Computed values

CsCl$_2$F in P4/mmm, No. 123 | HSE06 | HSE06 Raman shift of the most intense line above 50 cm⁻¹: 486 cm-1 | dS/dΩ of the strongest Raman line with ω > 50 cm⁻¹ (HSE06): 2833.8 10⁻⁹ per cm and steradian | total Raman dS/dΩ (HSE06, non-LO modes with ω > 50 cm⁻¹): 2915.0 10⁻⁹ per cm and steradian | strongest-peak-to-total Raman area ratio A$_{peak}$/A$_{total}$ (HSE06): 97 % | frequency of the highest optical mode at Γ calculated with the HSE06 hybrid functional, neglecting LO–TO splitting: 486 cm-1
InAl$_2$N$_3$ in Cmc2$_1$, No. 36 | HSE06 (remark: with a line 82% as strong at 444 cm⁻¹) | HSE06 Raman shift of the most intense line above 50 cm⁻¹: 564 cm-1